Calculations on ordered Mg0.4Cd0.2Zn0.4S (P1) with DFT (r2SCAN) yield a computed band gap of 3.00 eV.

Calculations on LaN2 (C2/c) with DFT (r2SCAN) yield a computed band gap of 0.00 eV.

With hybrid DFT (HSE06), we obtain for Na24Er7YBr48 (P-1) (remark: 4f levels left out) a computed band gap of 5.59 eV.

Calculations on K2Pd2Sb (P4/nmm) with DFT (r2SCAN) yield a computed band gap of 0.00 eV.

With hybrid DFT (HSE06), we obtain for InSiSe3 (R-3) a computed band gap of 1.68 eV.

Calculations on GeSiS3 (P21/c) with DD-RSH-CAM with spin-orbit coupling yield a computed band gap of 3.27 eV.

Calculations on Al7Ru8IrO32 (P-1) with DFT (r2SCAN) yield a computed band gap of 0.00 eV.

With hybrid DFT (HSE06), we obtain for KCuTe (P63/mmc) a computed band gap of 1.74 eV.

Calculations on ZnHf4N3 (P63/mmc) with hybrid DFT (HSE06) yield a computed band gap of 0.00 eV.

With hybrid DFT (HSE06), we obtain for BiAlO3 (Pcca) a computed band gap of 3.54 eV.

With an optimally tuned hybrid with spin-orbit coupling, we obtain for ordered Ge0.5Si0.5S2 (I-4) a computed band gap of 4.29 eV.

With hybrid DFT (HSE06), we obtain for lithium chromium titanium oxide (P4322) a computed band gap of 3.78 eV.

With DD-RSH-CAM with spin-orbit coupling, we obtain for Pb2MgTeO6 (Fm-3m) a computed band gap of 4.52 eV.

With r2SCAN+rVV10, we obtain for Cs2Te3 (Immm) a computed band gap of 0.93 eV.

Calculations on stannic fluoride (I4/mmm) with DFT (r2SCAN) yield a computed band gap of 4.20 eV.

With hybrid DFT (HSE06), we obtain for Cu2MgSiTe3Se (Cm) a computed band gap of 1.59 eV.

With DFT (r2SCAN), we obtain for RbBaAg2Te4 (Cmcm) (spin-unpolarized) a computed band gap of 0.00 eV.

Calculations on Cs4MgCl6 (R-3c) with r2SCAN+rVV10 yield a computed band gap of 5.24 eV.

With G0W0 with spin-orbit coupling, we obtain for Ba6Ga2O8(O2) (I4/m) a computed band gap of 4.67 eV.

With hybrid DFT (HSE06), we obtain for LiFeGeO4 (Imma) a computed band gap of 2.60 eV.

With hybrid DFT (HSE06), we obtain for CuCd2GaTe4 (Pmn21) a computed band gap of 1.34 eV.

With r2SCAN+rVV10, we obtain for La4IrTe3 (Cmmm) a computed band gap of 0.00 eV.

With hybrid DFT (HSE06), we obtain for Ag8Hg3Ge4WTe8S8 (P1) a computed band gap of 0.31 eV.

With r2SCAN+rVV10, we obtain for YSb3Te6 (R3m) a computed band gap of 0.55 eV.